Computed values

formula & symmetry & method & remark & formation energy per atom [eV atom⁻¹] \\
\hline
Al2BP2As & P3m1 & HSE06 hybrid DFT & doubtful: it includes the strain energy of another functional's geometry & -0.39 \\